Calculated properties

DFT (PBEsol) run on Hf7Mn2 [C2/m] finished: density of states within about 0.2 eV of the Fermi energy = 0.777 states/eV per atom
DFT (PBEsol) run on ordered La2S0.5Se2.5 [Immm] finished: formation energy from the elements = -1.95 eV atom⁻¹
BLYP+D3(BJ) run on ZnGe2O5 [P-1] (remark: doubtful: it includes the strain energy of another functional's geometry) finished: formation energy from the elements = -1.54 eV atom⁻¹
SevenNet-0 (machine-learned potential) run on Ba2HfMoO6 [Fm-3m] (remark: without LO-TO splitting) finished: top zone-centre optical mode = 736 1/cm
DFT (LDA) run on W2MoSe3STe2 [P1], ordered, space group P1, 38% unlike pairs (remark: doubtful: it includes the strain energy of another functional's geometry) finished: E_rel (reference: Cm ordering, 42% unlike pairs) = -5.404 meV atom⁻¹
MACE-MPA-0 (machine-learned potential) run on NbCu3 [Pm-3m] finished: cell volume per atom = 14.4 Å³/atom
MACE-MPA-0 (machine-learned potential) run on Ti2Rh2ZnGa [C2/m] finished: cell volume per atom = 15.2 Å³/atom
PET-OMat-S (machine-learned potential) run on Y4Co2InGa3 [Cm], -1.5% uniaxial strain along [010] finished: cell volume per atom = 21.3 Å³/atom
r2SCAN+D3(BJ) run on C8H10P2 [P21/c] (remark: doubtful: two programs disagree under rVV10) finished: b = 7.731 Å, unit cell dimension c = 9.614 Å
MACE-MPA-0 (machine-learned potential) run on GdScSi [I4/mmm], +4.5% biaxial (001) strain at constant perpendicular cell length finished: E_strain = 45.81 meV atom⁻¹, mean in-plane stress σ∥ (positive = tensile) = 6.378 GPa
DFT (r2SCAN) run on La4Pd3Rh [P-1], +2% biaxial strain in the (001) plane, other dimensions held finished: average nearest-neighbor distance = 3.000 Å, shortest La–neighbor distance in the first coordination shell = 2.959 Å, longest center-to-vertex distance in the La coordination polyhedron = 3.328 Å
PBEsol+U run on BaMnOsO6 [P312] finished: maximum spin magnetic moment on a single atom = 3.066 Bohr magnetons
DFT (PBEsol) run on La2Cu2Ag [Immm] finished: formation energy from the elements = -0.18 eV atom⁻¹
DFT (PBEsol) run on ScCr4C4 [I4/m], under uniaxial strain of +1% in the [110] direction finished: cell volume per atom = 10.0 Å³/atom
DFT (PBEsol) run on ordered W0.75Mo0.25O3 [I4mm], +2% biaxial (110) strain at constant perpendicular cell length (remark: doubtful) finished: effective mass of electrons = 0.23 m_0
PET-OMat-S (machine-learned potential) run on In3BP2As2 [Cmm2] finished: lowest zone-center optical phonon frequency (negative if imaginary) = 57.48 1/cm